Simulation summary

| Crystal | System | Functional | Remark | Result |
|---|---|---|---|---|
| an adlayer of SiCl on W(110) | 1.14 nm² cell | rev-vdW-DF2 | - | Φ at 7.0 adsorbates per nm² 5.43 eV; adsorbate Bader charge, averaged over the adlayer, at 7.0 adsorbates/nm² -0.17 e; Φ at 8.8 adsorbates per nm² 5.18 eV; adsorbate Bader charge, averaged over the adlayer, at 8.8 adsorbates/nm² -0.13 e; Φ at 10.5 adsorbates per nm² 4.94 eV; adsorbate Bader charge, averaged over the adlayer, at 10.5 adsorbates/nm² -0.10 e |
| amorphous indium-zinc oxide (1:1 In:Zn) | In atom (bonded to 6 O; 3.75 Å from the defect) at interstitial H (charge +1; as a hydroxyl; nearest metals In at 2.3 Å, Zn at 2.5 Å, In at 2.6 Å, In at 2.6 Å and In at 2.9 Å) | HSE06 on r2SCAN geometries | such values missed their lab check, which had only other elements; a learned potential made the glass | ¹¹⁵In C_Q 134 MHz |
| rupture of the Si–O bond of the HSQ model compound SiH3–OSiH3 by the OH⁻ anion in aqueous media | microsolvated by 3 extra waters, 1 mol/L etchant, associative route | ωB97M-V/SMD//B3LYP-D4 | this method missed its lab check | electronic energy of the reactant complex relative to the isolated reactants -18.5 kJ/mol; electronic energy of the first transition structure (Si–O formation accompanied by H transfer) measured from the reactants at infinite separation -25.3 kJ/mol; ΔE_elec of the intermediate (adduct) vs. separated reactants -65.7 kJ/mol; electronic energy of the second transition state (Si–O bond breaking) with respect to the isolated reactants -53.6 kJ/mol; ΔE_elec of the product complex vs. separated reactants -66.3 kJ/mol |
| SiH2Cl on CH3CH(CH3)O-covered C54 TiSi2(111) (Si-terminated, initially 4.4 CH3CH(CH3)O/nm²) | surface cell area 1.36 nm² | rev-vdW-DF2 | the surface itself rearranges; the layer has a lower arrangement that the search missed; the search may have missed a lower arrangement of the layer | nearest-neighbor distance from adsorbate Si to surface Si 2.53 Å; shortest Si–Ti bond length between adsorbate and surface 2.62 Å; shortest H–Ti bond length between adsorbate and surface 1.92 Å; maximum Si-H bond length within the adsorbate 1.59 Å; internal Si-Cl bond length of the adsorbate 2.22 Å |